Computed values

crystal, space group, case, theory, computed minimum direct band gap [eV]
Ca₃PCl₃ perovskite, -, -, HSE06, 2.836
Ga₂AlSb₃, No. 119, -, HSE06@PBE, 1.025
ottemannite Sn₂S₃, -, under +2.25% shear between [010] and [001], HSE06, 1.165
SnGe₄SeTe₄, No. 160, -, HSEsol, 0.670
WMoO₆, No. 6, "biaxial ε_∥ = +1%, (001) plane", PBE0@PBE, 4.735
Ge₂SeTe, -, free-standing 2D crystal, rev-vdW-DF2, 0.701
K2TaNbO6, P4/mmm, -, PBE, 1.837
CdLaScO4, I4mm, -, PBE, 1.748